Calculated properties

monoclinic HfO₂(-111) hydroxylated to 2.3 bridged and 2.3 terminal OH groups/nm², O atom (bonded to C, and to Hf of the surface) of intact adsorbed HCHO, adsorbate coverage of 0.76 per nm² by r²SCAN ΔSCF on r²SCAN+rVV10 geometries (remark: its lab check passed, but had no case like this; a bond of the surface opens) → O 1s binding energy (referenced to the vacuum level of the adsorbate-free surface, calibrated to one measured line) 535.82 eV, O 1s chemical shift referenced to the substrate's own O 1s line 0.61 eV, O 1s BE shift from the substrate line (initial-state part only) -0.28 eV, core-hole screening contribution to the O 1s BE shift relative to the substrate signal 0.89 eV